Simulation summary

formula & case & theory & remark & net s spin on the atom (in its PAW sphere) [electrons] & net p spin on the atom (in its PAW sphere) [electrons] \\
\hline
amorphous InGaZnO4 & O atom (neighbours Ga at 1.77 Å (which has 3 O), Ga at 1.88 Å (5 O), Zn at 2.00 Å (4 O); 3.02 Å from the defect) at an O vacancy (charge +1; the missing O was bonded to 2 Ga and 1 Zn; nearest metals Ga at 1.8 Å, Ga at 1.8 Å, Zn at 2.4 Å, Ga at 3.9 Å and In at 3.9 Å) & LAK on r2SCAN geometries & a learned potential made the glass; this form is never the stable one in HSE06 & 0.003 & 0.065 \\